SrN6 (001)/ZnGa2Te4 (001) junction, coincidence cell 2; r2SCAN+rVV10 with HSE06 band edges; E_v(SrN6) - E_v(ZnGa2Te4): -2.20 eV; E_c(SrN6) - E_c(ZnGa2Te4): 1.17 eV
R-3m CuGaO2(01-12) on C2/m Ga2O3(100); r2SCAN+rVV10 with HSE06 band edges; E_v(CuGaO2) - E_v(Ga2O3): 2.49 eV; E_c(CuGaO2) - E_c(Ga2O3): 0.763 eV
AgLaOS (102)/InP (110) junction; r2SCAN+rVV10 with HSE06 band edges; E_v(AgLaOS) - E_v(InP): -0.609 eV; E_c(AgLaOS) - E_c(InP): 0.403 eV
ZrOS (100)/RbLuO2 (0001) junction, coincidence cell 2; r2SCAN+rVV10 with HSE06 band edges; E_v(ZrOS) - E_v(RbLuO2): -2.24 eV; E_c(ZrOS) - E_c(RbLuO2): -3.93 eV